Simulation summary

With r²SCAN+rVV10, we obtain for Ta on Mg's site in Mg3CdTe4 (P-43m) (an ordered alloy) a nearest-neighbour Ta–Te distance, charge state 0 of 2.79 angstrom, a distance of the Ta atom from the lattice site, charge 0 of 0.07 angstrom, a nearest-neighbour Ta–Te distance, charge state -1 of 2.81 angstrom and a distance of the Ta atom from the lattice site, charge -1 of 0.33 angstrom.